Simulation summary

We ran revPBE on the ilmenite CdO3Ti(10-11) surface (8.7 Å film) and found that its electron affinity χ is 2.93 eV.
When monoclinic Mo5W (P2/m) is calculated with DFT (LDA), the DOS within ~0.2 eV of EF is 0.590 states/eV per atom.